crystal	case	functional	initial-state Bader charge of C (no core hole) [e]	Bader charge of C with the core hole (hole charge included) [e]	ΔN_Bader of the adsorbate (core-hole state minus ground state, overestimates charge transfer)	range of initial-state C 1s core-level shifts among like atoms (max − min) [eV]
α-cristobalite SiO2(101) surface with 4.9 single silanol groups per nm²	C atom (bonded to 2 H, O and C; one of 4 alike) of intact adsorbed Ti(OEt)4, coverage 0.61 per nm²	r²SCAN on r²SCAN+rVV10 geometries	0.46	-0.59	0.06	0.09